DFT results

According to DFT (r2SCAN), Si on Hf's site near the interface of monoclinic HfO2(001) on amorphous SiO2 (distance from interface 1 into m-HfO₂: 5.8 Å, site bonded to 7 oxygen atoms) (remark: one site in one model; a metastable level in HSE06; includes a wider rearrangement of the stack; involves a charge at which the stack's own anions bond to each other; its depth differs with its charge; the same calculation in HSE06 missed its lab check) has a height of the +2/+1 charge-state transition level above the valence band maximum of monoclinic HfO₂ of 0.46 eV.